| Compound | Space group | Case | Method | Remark | E_form [eV] |
|---|---|---|---|---|---|
| Pb3SSe2 | P-1 | neutral V_Pb defect (site 1 of 4), supercell size: 24 atoms, reference: pure elements | DFT-r2SCAN | - | 2.54 |
| MgV4GaC2 | P-6m2 | neutral v_C defect, supercell size: 32 atoms, reference: pure elements | r2SCAN+SOC | - | 3.11 |
| TaFePt2 | I4/mmm | neutral Ta_Pt defect, supercell size: 36 atoms, reference: pure elements | r2SCAN+rVV10 | - | 2.06 |
| LaAgOSe | P4/nmm | neutral V_La defect, supercell size: 32 atoms, reference: pure elements | PET-OMat-S (machine-learned potential) | - | 9.11 |
| RbCu2Br3 | Cmcm | neutral V_Cu defect, supercell size: 24 atoms, reference: pure elements | r2SCAN+D3(BJ) | doubtful: it includes the strain energy of another functional's geometry | -0.09 |
| CdSb2 | I4122 | neutral Sb-on-Cd antisite, 24-atom cell, Cd-rich | DFT-r2SCAN | - | 1.65 |
| Ti8CN4 | R-3m | neutral V_Ti defect (3-fold site), supercell size: 26 atoms, reference: pure elements | rMS-RPBEl | doubtful: it includes the strain energy of another functional's geometry | 2.80 |
| CuGe2P3 | Cc | neutral P vacancy (site 1 of 3), 36-atom cell, from the pure elements | DFT (LDA) | doubtful: it includes the strain energy of another functional's geometry | 1.71 |